Calculated properties

Calculations on Cs3ErSc2Te6 (C2/m) with r2SCAN+rVV10 shifted to the HSE06 gap yield a refractive index in the long-wavelength limit of 2.57, a high-frequency dielectric constant ε$_{∞}$ of 6.62, a 589 nm refractive index of 3.00, a long-wavelength Δn of 0.152, a birefringence at 589 nm of 0.373 and a direct-transition absorption onset at α = 1 × 10⁴ cm⁻¹ of 2.36 eV. Calculations on C$_{15}$H$_{14}$FNO$_{4}$ (Pc) with r2SCAN+rVV10 shifted to the HSE06 gap yield a refractive index in the long-wavelength limit of 1.69, a high-frequency dielectric constant ε$_{∞}$ of 2.87, a 589 nm refractive index of 1.72, a long-wavelength Δn of 0.148, a birefringence at 589 nm of 0.162 and an Abbe no. of 34. Calculations on La$_{2}$IrSi$_{2}$ (C2/m) with DFT (r2SCAN) yield an imaginary part of the interband dielectric function at 3 eV of 14 and an imaginary part of the interband dielectric function at 5 eV of 9.6. With r2SCAN+U, we obtain for Ba$_{2}$YbUO$_{6}$ (P$\bar{1}$) a magnetic moment of 0.00 μ_B/atom. Calculations on AgAu$_{2}$SnTe$_{4}$ (I$\bar{4}$2m) with r2SCAN+rVV10 yield an average Ag Bader charge of 0.11 e, an average Au Bader charge of -0.26 e, an average Sn Bader charge of 0.74 e and an average Te Bader charge of -0.08 e. With hybrid DFT (HSE06), we obtain for FeSc7Cl12 (R-3) a max abs(m) in Fe atomic spheres of 1.10 μB and a max abs(m) in Sc atomic spheres of 0.16 μB. With DFT (r2SCAN), we obtain for Ca$_{6}$IrAu (P$\bar{3}$1c) a cell volume per atom of 35.3 Å3/atom. With r2SCAN shifted to the HSE06 gap + SOC, we obtain for RbAuF$_{2}$ (P6$_{3}$/mmc) an ordinary index n$_{o}$ at 589 nm (E ⊥ c) of 1.62 and a n (E ∥ c, λ = 589 nm) of 1.57.